{"compound": "monoclinic Ca4Nb2O9", "space_group": "No. 14", "system": "Ti atom occupying a Nb lattice site, crystallographic site 4e, x/a = 0.33, y/b = 0.51, z/c = 0.16", "method": "r2SCAN with HSE06 band edges", "zero-phonon transition energy for electron capture by the q = 0 defect [eV]": 3.79, "lattice reorganization energy λ (e⁻ capture, initial q = 0) [eV]": 1.55, "mean phonon energy Eph for capture of an electron by the 0 charge state [meV]": 56, "Huang–Rhys factor S (lower bound, electron capture, q = 0)": 27.7, "classical energy barrier to non-radiative electron capture by the defect in charge state 0 [eV]": 0.81, "vertical emission energy for radiative electron capture by the 0 state [eV]": 2.24}
{"compound": "triclinic CaCrP2O7", "space_group": "No. 2", "system": "(001) facet, outermost layer CaO, subsurface O", "method": "r2SCAN+U", "position of filled surface states above the valence band edge [eV]": 0.30, "half the trace of the surface stress tensor (tensile positive) [N/m]": 0.6}
{"compound": "triclinic C18H36La2O18S6", "space_group": "No. 2", "system": "(01-1) facet, outermost layer H (out of CH2), subsurface H (out of H2S), a half layer of H, HS (out of H2S), O, CH (out of CH2) and CO, from the bulk band edges", "method": "r2SCAN+rVV10", "electron affinity [eV]": 1.47}
{"compound": "h-barium titanium oxide", "system": "Nb atom occupying a Ti lattice site, crystallographic site 2a located at 0, 0, 0", "method": "HSE", "remark": "further charges may be stable; The perfect crystal gains by a distortion that a defect or a carrier set off in another calculation, so it is probably unstable at 0 K, and these numbers are for the undistorted form", "(+/0) charge transition level above the VBM [eV]": 3.32, "donor ionization energy (+/0) [eV]": 0.00}
{"compound": "tetragonal CaSiP2", "space_group": "No. 92", "system": "(001) facet, outermost layer 2 P, subsurface Ca", "method": "r²SCAN", "vertical relaxation of surface phosphorus (negative towards the centre of the slab) [Å]": 0.09}
{"compound": "monoclinic LaBi3S6", "space_group": "No. 11", "system": "neutral vacant S site, Wyckoff position 2e at (0.58, 0.25, 0.41), S-rich limit", "method": "r2SCAN+rVV10", "defect formation energy [eV]": 1.95}
{"compound": "tetragonal Ta3B2", "space_group": "No. 127", "system": "neutral vacant B site, B-rich", "method": "r²SCAN", "formation energy before relaxation [eV]": 3.79, "change in total magnetic moment [Bohr magnetons]": 0.0}
{"compound": "Gd2Ru2O7", "space_group": "Fd-3m", "system": "O migration by the vacancy mechanism, charge: -2, path: the easiest", "method": "r2SCAN on a learned potential's paths", "diffusion barrier [eV]": 0.80}
{"compound": "tetragonal ordered InAs0.5P0.5", "space_group": "No. 122", "system": "P antisite on the In site", "method": "r2SCAN+rVV10 with HSE06 band edges", "free-to-bound emission linewidth at 300 K (hole capture in charge state +1) [eV]": 0.27}
{"compound": "T1-pentamolybdenum trisilicide", "system": "dilute limit of Sr doping", "method": "r²SCAN", "remark": "it replaces Mo", "solution energy at the solubility limit [eV]": 4.23, "solute misfit volume [Å³ per solute atom]": 12.9}
{"compound": "C14H16CuN6S2", "space_group": "Cmc21", "system": "(110) surface, ending in H over H (out of H2S), C, 2 H, N, HS (out of H2S) and 2 C, from the bulk band edges", "method": "r2SCAN+rVV10", "electron affinity [eV]": 3.79}
{"compound": "rhombohedral MgZr4C3", "space_group": "No. 166", "system": "(01-12) facet, outermost layer Zr, subsurface C, Zr and MgC", "method": "r²SCAN", "surface energy [J/m^2]": 2.06}
{"compound": "orthorhombic SrCaZnP2", "space_group": "No. 36", "system": "vacant Sr site", "method": "HSE", "(0/2-) charge transition level above the VBM [eV]": 0.29, "(0/2-) charge transition level below the CBM [eV]": 0.71}
{"compound": "rhombohedral Pd3PtSe8", "space_group": "No. 166", "method": "r2SCAN+rVV10", "ionisation energy of the monolayer [eV]": 5.76, "depth of the monolayer conduction band minimum below the vacuum level [eV]": 4.91, "out-of-plane distance between a layer's outermost nuclei [Å]": 2.67, "single-layer strain on separation from the parent crystal [%]": -0.4, "interlayer distance in the bulk crystal [Å]": 5.65, "nearest atom-pair distance across the interlayer gap [Å]": 3.66}
{"compound": "rhombohedral Y4As3", "space_group": "No. 166", "method": "r2SCAN+rVV10", "E_form [eV atom⁻¹]": -1.52}
{"compound": "tetragonal Cu2GaAlSe4", "space_group": "No. 121", "system": "small hole polaron", "method": "r²SCAN", "remark": "no self-trapped carrier was found", "polaron self-trapping energy [eV]": 0.00}